harmonic transition-state theory on r2SCAN+rVV10//rev-vdW-DF2 gives the reaction Si2H6* → SiH3SiH2* + H* on Sc/Si-terminated ScSi(010) (axes c < a < b) (remark: the same calculation in rev-vdW-DF2 missed its lab check on barriers) a log10 of the forward rate coefficient in s⁻¹ at 200 °C of 10.7, a log10 of the forward rate coefficient in s⁻¹ at 300 °C of 11.1, a log10 of the forward rate coefficient in s⁻¹ at 400 °C of 11.4, a log₁₀(k_−1/s⁻¹), reverse step, per site with θ = 1 for each reacting adsorbate, T = 300 °C of 7.7 and a log10 γ at 300 °C, γ = reaction probability per gas-surface collision of 0.0. r2SCAN+rVV10 gives the 180° domain wall on the (10-10) plane in wurtzite Ga0.750Sc0.250N (the zigzag inversion boundary IDB*, one random arrangement of 216 sites) an a-axis lattice constant of the single-domain state of 3.267 Å and a lattice parameter c of a single domain of 5.195 Å. DFT (r2SCAN) gives C (Fd-3m) (in compression along [100], other stresses relaxed) an energy increase ΔE over the unstrained state at 12% compressive strain of 295.0 meV per atom, an energy increase ΔE over the unstrained state at 14% compressive strain of 404.4 meV per atom, an energy increase ΔE over the unstrained state at 16% compressive strain of 530.9 meV per atom, an energy increase ΔE over the unstrained state at 18% compressive strain of 673.0 meV per atom, an energy increase ΔE over the unstrained state at 20% compressive strain of 829.1 meV per atom and an energy increase ΔE over the unstrained state at 22% compressive strain of 997.6 meV per atom. HSE06 on r2SCAN geometries gives an O atom (bonded to 2 In and 1 Zn; 3.59 Å from the defect) at interstitial H (charge -1; as a hydroxyl; nearest metals In at 2.5 Å, Zn at 2.5 Å, In at 2.8 Å, Ga at 2.9 Å and In at 3.0 Å) in amorphous InGaZnO4 of low density (4.75 g/cm³) (remark: such values missed their lab check; a learned potential made the glass; metals trap two of the electrons, and in HSE06 such forms are almost never as stable as charge +1) a nuclear quadrupole coupling constant C_Q of ¹⁷O of 5.81 MHz. rev-vdW-DF2 on r2SCAN+rVV10 geometries predicts that one NO molecule in amorphous silicon oxycarbide with 9% C and no H (modelled as Si42C10O64) (at one cell's bottleneck, in a ring of 9 Si and 9 O atoms, centred 2.42 Å from the nearest atom of the undisturbed glass, closest contact N to O 2.52 Å) (remark: not checked against measurements; the glass is a bond-switching model; the search can miss sites where the gas takes an electron or reacts) has a permeation energy barrier ΔE_perm (top of the easiest pathway through the glass, with the free gas as zero) of 0.24 eV and an E_a for diffusion (highest transition state on the easiest route through the glass vs. the most stable site) of 0.54 eV. DFT (r2SCAN) predicts that an In atom (neighbours O at 2.06, 2.08, 2.11 and 2.32 Å; H at 1.85 Å; nearest metal Ga at 3.14 Å; 1.84 Å from the defect) at an O vacancy holding one H (charge -1; as H on metal; the missing O was bonded to 4 In; nearest metals In at 1.9 Å, In at 2.4 Å, In at 2.7 Å, In at 2.9 Å and In at 3.5 Å) in a-InGaZnO (In:Ga:Zn = 2:1:1) (remark: such values missed their lab check, which had only other elements; a learned potential made the glass; it may ionize in a larger cell; metals trap two of the electrons, and in HSE06 such forms are almost never as stable as charge +1) has a ¹¹⁵In NQCC (C_Q) of -155 MHz and an EFG tensor asymmetry of 0.55. hybrid DFT (HSE06) predicts that an O atom (bonded to 2 Si at 1.62 to 1.69 Å with an angle of 140°; 3.4 Å from the defect's centre; 1.0 Å into the amorphous SiO2 from the Si/SiO2 interface at the channel's upper face) at a Si dangling bond (backed by three Si) (charge -1; 0.2 Å into the Si from the Si/SiO2 interface at the channel's upper face) in a stack of Si(001)/SiO2/HfO2 stack (remark: one small model of the interface) has an oxygen partial atomic charge (IAO scheme, ground state) of -0.91 e. RPBE//rev-vdW-DF2 predicts that CH3OH* → CH3* + OH* on CO-precovered Rh(111) (9.9 CO/nm²) (1.01 nm² cell) (remark: the barrier may be too high, as the path starts above the reactants' lowest state) has a reverse reaction barrier with respect to separately adsorbed products of 1.32 eV, a transition-state energy relative to the gas-phase reactant of 2.78 eV and a ΔE_TS relative to the clean surface (gas-phase reference for both) of 0.81 eV.